First-principles data

Formula & Symmetry & Method & Result \\
\hline
GaIn$_4$Mg$_4$ & I4/mmm, No. 139 & DFT (r2SCAN) & mean Mg Bader volume 12.1 Å^3; mean In Bader volume 32.3 Å^3; mean Ga Bader volume 25.9 Å^3 \\
C$_{16}$H$_{24}$CoN$_2$O$_{14}$S$_2$ & P$\bar{1}$, No. 2 & r²SCAN+rVV10 & mean N Bader volume 7.1 Å^3; mean H Bader volume 3.7 Å^3; mean Co Bader volume 9.4 Å^3; mean C Bader volume 9.4 Å^3; mean O Bader volume 16.6 Å^3; mean S Bader volume 24.5 Å^3 \\
Co3AlSi5 & C2/c & DFT (r2SCAN) & mean Co Bader volume 14.8 Å^3; mean Al Bader volume 5.0 Å^3; mean Si Bader volume 13.3 Å^3 \\
Be$_3$O$_{12}$SSi$_3$Zn$_4$ & P$\bar{4}$3n, No. 218 & DFT (r2SCAN) & mean Zn Bader volume 11.4 Å^3; mean Be Bader volume 1.3 Å^3; mean Si Bader volume 2.8 Å^3; mean O Bader volume 14.9 Å^3; mean S Bader volume 29.4 Å^3 \\
Ba3Bi4O12 & Im-3m & DFT (r2SCAN) & mean Ba Bader volume 23.1 Å^3; mean Bi Bader volume 13.6 Å^3; mean O Bader volume 15.1 Å^3 \\
AcCO & C2/m, No. 12 & DFT (r2SCAN) & mean Ac Bader volume 23.2 Å^3; mean C Bader volume 18.2 Å^3; mean O Bader volume 16.4 Å^3 \\
MnNb$_3$Te$_6$ & P6$_3$22, No. 182 & r²SCAN+rVV10 & mean Mn Bader volume 12.8 Å^3; mean Nb Bader volume 16.3 Å^3; mean Te Bader volume 31.9 Å^3 \\
TiTe & Pnma & DFT (r2SCAN) & mean Ti Bader volume 12.6 Å^3; mean Te Bader volume 32.3 Å^3 \\